Computed values

With LAK with a full core hole on r2SCAN geometries, we obtain for an O atom (neighbours Ga at 1.92 Å (which has 5 O), Zn at 1.92 Å (3 O), Zn at 1.97 Å (4 O); 3.32 Å from the defect) at an O vacancy (charge 0; the missing O was bonded to 1 In, 1 Ga and 2 Zn; nearest metals Ga at 1.8 Å, In at 2.3 Å, Zn at 2.5 Å, Zn at 2.5 Å and Zn at 3.2 Å) in amorphous InGaZnO4 (1 eV broadening, energy scale calibrated to ZnO's measured peak) (remark: such values missed their lab check; a learned potential made the glass) a photon energy at which the O K-edge absorption cross section first reaches 0.25 Mb of 531.77 eV, an E_centroid (O K-edge XAS, 528–548 eV) of 538.36 eV, an energy position of peak 1 of 2 in the O K-edge X-ray absorption near-edge structure of 533.6 eV and a hν at the 2nd of 2 O K-edge absorption maxima of 540.6 eV.